DFT results

Formula, System, Functional, Remark, Shortest C–H bond length [Å], Maximum C–H bond length [Å], Length of the C–C bond [Å], Vertical distance above the highest heavy atom of the adsorbate-free surface [Å]
hydroxyl-terminated hexagonal La2O3(0001) with a surface OH density of 10.0 nm⁻², "C atom (in C3H7AlO; bonded to 3 H and C; one of 2 alike) of the adsorbed product of the step O-H* + O-AlMe(OiPr)* → (O)2Al(OiPr)* + CH4 (earlier: AlMe2(OiPr) monomer binds at O-H and loses Me as CH4), surface concentration Γ = 0.83 nm⁻²", r²SCAN+rVV10, "one of several forms of this termination; the surface is metastable, as it has a lower form; the product may have lower forms", 1.09, 1.10, 1.52, 3.0